Computed values

When YTiS3 (Pm-3m) is calculated with PET-OMat-S (machine-learned potential), the formation energy is -1.26 eV per atom.
We ran SevenNet-0 (machine-learned potential) on W3CrFe8 (P3m1) and found that its formation energy is -0.11 eV per atom.
When NaEuZn2 (P4/mmm) is calculated with SevenNet-l3i5 (machine-learned potential) (remark: not the ground state), the formation energy is -0.06 eV per atom.
We ran DFT-r2SCAN on Mn6AlSi (Pm-3) (remark: doubtful: it includes the strain energy of another functional's geometry) and found that its formation energy is 0.07 eV per atom.
When Ba2SrHf3O9 (Pmm2) is calculated with MACE-MPA-0 (machine-learned potential), the formation energy is -3.53 eV per atom.
We ran MACE-MPA-0 (machine-learned potential) on NbWCSi (Pmm2) and found that its formation energy is -0.04 eV per atom.
We ran PET-OMAD-S (machine-learned potential) on YH2Cl (P6/mmm) and found that its formation energy is -1.14 eV per atom.
We ran PET-OMat-S (machine-learned potential) on Mn5Co4Pt (P4/mmm) and found that its formation energy is -0.11 eV per atom.